Computed values

- PH$_3$/a-SiO$_2$ (2.1 OSiMe3 nm⁻², 2.1 OH nm⁻²), non-dissociative adsorption, θ = 0.69 nm⁻²: rev-vdW-DF2//r2SCAN+rVV10 (remark: not checked against measurements; one small patch, and a learned potential made the glass; the surface is metastable, as it has a lower form) adsorption energy E$_{ads}$ (negative = exothermic) -0.25 eV
- AbA/CaC/AcA polytype of 3-layer WS$_2$, anion positions in capital letters, lowest atomic plane first: optB86b-vdW (remark: not checked against measurements) perpendicular separation of neighbouring atomic planes across the gap between layers 1 and 2 from the bottom 3.069 Å, perpendicular separation of neighbouring atomic planes across the gap between layers 2 and 3 from the bottom 3.077 Å
- CH3NC(CH3)N adsorbed on Cu(111): rev-vdW-DF2 minimum adsorbate–surface N–Cu distance 1.95 Å, length of the longest C-N bond within the adsorbed species 1.46 Å, r(C–C) within the adsorbate 1.50 Å
- dissociative electron capture by gaseous GeF$_2$Br to give GeF$_2$ + Br⁻: B2GP-PLYP-D3(BJ)//ωB97X-D3(BJ) (remark: not checked against measurements) minimum energy thermochemically required for the reaction at 0 K -2.15 eV
- otherwise bare Si(001)-2×1 surface with rebonded SB-type steps, reaction CH3* + H* → CH4(g) (recombinative desorption) at the two atoms of the upper terrace's last dimer (Ge-CH3 and Ge-H), surface supercell of 4.73 nm²: transition-state theory on RPBE//r2SCAN+rVV10 (remark: r2SCAN+rVV10 missed its lab check on barriers; a higher saddle may lie on the way; other bonds change too; the steps were kept buckled, though a level form with spins is lower in some methods; the surface rearranged as it relaxed) log10 k (k in s⁻¹) at 400 °C -1.0, log10 k (k in s⁻¹) at 600 °C 2.4, log10 k (k in s⁻¹) at 800 °C 4.5, log10 k (k in s⁻¹) at 1000 °C 5.9
- amorphous indium gallium zinc oxide with an atomic ratio of In:Ga:Zn = 1:3:6, O atom (bonded to 2 Ga and 2 Zn; 3.07 Å from the defect) at interstitial H (charge -1; as H on metal; nearest metals Zn at 1.6 Å, Zn at 1.7 Å, Zn at 2.7 Å, Zn at 3.0 Å and Zn at 3.0 Å): DFT (r2SCAN) (remark: not checked against measurements; a learned potential made the glass; usually not the lowest form at this charge; without the cell's charged background, about 0.2 eV higher per unit of positive charge; with the core hole its sign may differ) O 1s XPS binding energy shift (initial-state approximation) referenced to the mean of all O sites in the defect-free film 0.40 eV, O 1s binding energy shift in the initial-state approximation, relative to the same atom without the defect -0.15 eV
- low-density amorphous InGaZnO$_4$ (4.75 g/cm³), Zn atom (bonded to 3 O; 3.98 Å from the defect) at an O vacancy (charge +2; the missing O was bonded to 1 In, 1 Ga and 1 Zn; nearest metals In at 2.3 Å, Zn at 2.4 Å, Ga at 2.7 Å, Zn at 2.9 Å and Zn at 3.5 Å): DFT (r2SCAN) (remark: not checked against measurements; a learned potential made the glass; includes a lasting rearrangement of the glass; without the cell's charged background, about 0.2 eV higher per unit of positive charge; with the core hole its sign may differ) Zn 1s XPS binding energy shift (initial-state approximation) referenced to the mean of all Zn sites in the defect-free film 0.31 eV, Zn 1s binding energy shift in the initial-state approximation, relative to the same atom without the defect 0.08 eV
- adsorbate-free (111) surface of CoSi$_2$ with Si/Co/Si as its top three atomic layers, P atom (bonded to 3 H, and to Co of the surface) of intact adsorbed PH3, adsorption density 0.91 nm⁻²: RPBE ΔSCF on r2SCAN+rVV10 geometries (remark: its lab check passed, but had no case like this) P 2p3/2 core-level binding energy (CLBE, Fermi-level reference, aligned to one measured peak) 130.75 eV
- o-ZrO$_2$:Ce (Pca2₁, 12.5% of cations) with the dopants filling successive neighbouring cation planes stacked along [010], stress-free Zr$_{28}$Ce$_4$O$_{64}$ supercell, uniform polarization switching with interchange of the polar and nonpolar layers: DFT (r2SCAN) (remark: the same calculation in r2SCAN+rVV10 missed its lab check; real films switch at far lower fields) intrinsic switching field from the maximum slope of the energy path, forward 6.1 MV/cm, ideal coercive field from the steepest point of the switching energy profile, backward 6.1 MV/cm
- bixbyite indium oxide, S substituting for O, μ$_{tot}$(q = +1) = 1 μB, μ$_{tot}$(q = 0) = 0 μB: DFT (r2SCAN) (remark: one charge is never the lowest (negative U); the host also self-traps holes; such energies were too low in their lab check) vertical optical transition energy for hole ionization at q = +1 1.45 eV
- β-ZrF4(100), ligand transfer F* + Hhfac → hfac* + HF, which hands hfac to a top Zr atom (originally bonded to 6 F), 1.54 nm² cell: r2SCAN+rVV10 O-Zr separation at the saddle point (bond formed in the reaction) 2.24 Å, H-F separation at the saddle point (bond formed in the reaction) 1.31 Å, interatomic H-O distance in the activated complex (bond cleaved by the reaction) 1.09 Å, interatomic F-Zr distance in the activated complex (bond cleaved by the reaction) 2.10 Å, lower bound on the imaginary frequency of the transition state 510 1/cm
- gaseous Zn(OSiMe3)2: PBE0-D3(BJ) d(Zn-O), centre to ligand 1.741 Å, IAO net atomic charge on the central zinc atom 1.45 e, Bader charge of the central Zn atom 1.26 e